Computed values

formula, space group, case, functional, remark, result
D03 Fe3Al, -, "Co dopant on a Fe site (CoFe) (next to 8 Fe), 1 in every 24 substituted", BEEF-vdW, -, density of states within about 0.4 eV of the Fermi level 0.952 states/eV per atom; spin polarisation near the Fermi level -48.12 %; net spin moment of the cell 49 μB; largest spin moment on one atom 2.425 μB
MgTl2ZnF6, No. 225, -, B3PW91, -, calculated widest gap near the Fermi level 5.544 eV; calculated gap between filled and empty levels 5.544 eV
NaAlSe2, C2/m, "neutral Al vacancy, 32-atom cell", DFT-PBEsol, -, net spin moment of the cell 1 μB; largest spin moment on one atom 0.218 μB
Ta3Nb4Fe, No. 123, "neutral Ta-site vacancy (VTa) (14-fold site), 32 atoms per supercell, pure elements as reference", DFT-PBEsol, -, formation energy 2.99 eV
Ga7NAs6, I-4m2, "In substituting for Ga (site 2 of 4), 1 in 14", DFT-r2SCAN, -, calculated widest gap near the Fermi level 0.431 eV; calculated gap between filled and empty levels 0.431 eV
LaIrGe2Si, I4mm, "(100) surface, 4.4 Å film", r²SCAN+SOC, -, density of states within about 0.2 eV of the Fermi level 0.636 states/eV per atom
In3Ga4AlAs8, No. 8, "neutral In interstitial (In(i)), 32 atoms per supercell, pure elements as reference", r²SCAN+SOC, doubtful: it includes the strain energy of another functional's geometry, formation energy 3.22 eV
HfSnTe4, No. 36, -, r²SCAN+D3(BJ), -, calculated widest gap near the Fermi level 0.387 eV; calculated gap between filled and empty levels 0.387 eV